Crystal & Symmetry & Case & Method & Result \\
\hline
Al$_{2}$SbAs & P$\bar{4}$m2, #115 & nitrogen at an interstitial site, alloy with an ordered atomic arrangement & r2SCAN+rVV10 & minimum N–Al interatomic distance in charge state +1 1.81 Å; minimum N–Al interatomic distance in charge state 0 1.81 Å; minimum N–Al interatomic distance in charge state -2 1.89 Å; minimum N–Al interatomic distance in charge state -3 1.92 Å \\
InAl$_{3}$As$_{4}$ & P$\bar{4}$3m, #215 & nitrogen at an interstitial site, alloy with an ordered atomic arrangement & DFT-r2SCAN & minimum N–Al interatomic distance in charge state 0 1.84 Å; minimum N–Al interatomic distance in charge state -1 1.79 Å; minimum N–Al interatomic distance in charge state -3 1.86 Å \\